We ran DFT (r2SCAN) on the (001) surface of TiFe14Co26Ni4Cu2Ga16Ge (Pm) and found that its surface energy per unit area is 1.3 J/m^2.

When germanium antimonide (GeSb) (R-3m, #166) is calculated with DFT (r2SCAN), the volume per atom is 27 Å³ per atom.